Calculated properties

We ran DFT-PBEsol on Zn$_{2}$Mg$_{4}$S$_{3}$Se$_{3}$ (P3m1) (on the lattice of Cd4Zn2S3Se3) and found that its lowest ω$_{opt}$(Γ) (< 0 if imaginary) is 30.90 cm^-1.

We ran optPBE-vdW on CuNi$_{2}$Co (P4/mmm) (on the lattice of CoPt2Cu) and found that its lowest ω$_{opt}$(Γ) (< 0 if imaginary) is 82.23 cm^-1.